When the band of the antisymmetric C-H stretch of CH3 bonded to N (the highest in wavenumber of 3 such; one mode per cell) at the reacting site after the step N-H* + HfCp(NMe2)3 → N-Hf(C5H5)(NMe2)2* + HNMe2 on β-Si$_3$N$_4$(0001) with 6.0 NH$_2$/nm² and 6.0 NH/nm² (computational cell 1.5 nm² in area) is calculated with DFT-PBEsol (remark: such values missed their lab check in r2SCAN+rVV10; the product may have lower forms), the harmonic frequency is 3027 1/cm.

We ran r2SCAN-D4/SMD//B3LYP-D4 with 12 explicit outer waters on the aqueous equilibrium [MoO2(C6H4O2)(OH)(H2O)]⁻ ⇌ [MoO3(C6H4O2)]²⁻ + H2O + H⁺ (ligand, in any protonation state: catecholate) (remark: the same calculation in ωB97M-V/SMD missed its lab check; the method's mean absolute error on like measurements is 2.6 log units) and found that its acidity constant pK_a at 25 °C is 3.8.

We ran B3LYP-D4/C-PCM on the transition state in the aqueous cleavage of the Ge-H bond of Ge(GeH3)3-H (a cluster model of germanium) by water (3 further explicit waters, in pure water, direct path with no adduct; at this point: Ge-O forms, Ge-H breaks and 4 H transfers) and found that its distance between the central Ge and the leaving H is 1.819 Å, its absolute value of the imaginary frequency is 425 1/cm, its forming Ge–O bond distance is 2.121 Å and its attack angle relative to the bond to the leaving group is 172 deg.

When the reaction AlHCl2* → AlCl2* + H* on Al-terminated Al3Ti(110) is calculated with rev-vdW-DF2 (remark: this method missed its lab check), the activation barrier relative to the adsorbed reactant is 0.40 eV and the energy of the activated complex relative to the reactant in the gas phase is -1.55 eV.

We ran transition-state theory on rev-vdW-DF2//r2SCAN+rVV10 on the reaction [CH3O]* + Mo(PhEt)2 → [CH3O]Mo(PhEt)* + PhEt (Mo(PhEt)2 = bis(ethylbenzene)molybdenum) at a full inhibitor layer of trimethoxy(propyl)silane (bound by Si(nPr)(OMe)3 → SiC5H13O2* + CH3O*; 1.7 per nm²), less one molecule per cell, on pristine TiN(100) (lateral cell area 1.78 nm², under 10 Pa of gas) (remark: not checked against measurements; from a constrained structure, not a true saddle; its electronic state is in doubt; with estimated vibrations) and found that its common logarithm of the forward reaction rate coefficient (per second, from the adsorbed state) at 250 °C is -10.6.

When the gas-phase dissociative ionization e⁻ + WF6 → WF5⁺ + F + 2 e⁻ is calculated with ωB97M-V//ωB97X-D3(BJ) (remark: not checked against measurements), the thermochemical threshold E$_{th}$(0 K) is 14.09 eV.

When the reaction Si2H6(g) + H* → Si2H5* + H2(g) (exchange with a surface group; the molecule's Si atom gives one of its own H atoms to the leaving group, and takes the surface's) at a surface Si atom that is rebonded to a step on H-covered Si(001)-2×1 with rebonded SB steps (4.73 nm² cell) is calculated with transition-state theory on r2SCAN+rVV10 (remark: not checked against measurements), the log10 of the gas-surface reaction rate in s⁻¹ per free site at a reactant gas pressure of 1 Torr and 400 °C is -9.7, the log10 of the gas-surface reaction rate in s⁻¹ per free site at a reactant gas pressure of 1 Torr and 600 °C is -6.6, the log10 of the gas-surface reaction rate in s⁻¹ per free site at a reactant gas pressure of 1 Torr and 800 °C is -4.5, the log10 of the gas-surface reaction rate in s⁻¹ per free site at a reactant gas pressure of 1 Torr and 1000 °C is -3.1, the log10 of the rate constant in s⁻¹ from the adsorbed state at 400 °C is -1.7 and the log10 of the rate constant in s⁻¹ from the adsorbed state at 600 °C is 1.8.

We ran r2SCAN on HSE06 geometries on a vacancy of O next to interstitial H in HfZrO4 (Pc) (polar orthorhombic phase, Hf and Zr in alternate (001) planes, charge -2, spin 1/2, on the O site with 1 Hf and 2 Zr at a mean 2.11 Å, about C1 symmetry, nucleus: O with 1 Hf at 2.09 Å and 2 Zr at 2.10 to 2.13 Å, 3.59 Å from the atom with the most spin) and found that its ¹⁷O quadrupole coupling constant is 1.58 MHz and its site spin magnetisation (Voronoi-cell integration) is 0.040 electrons.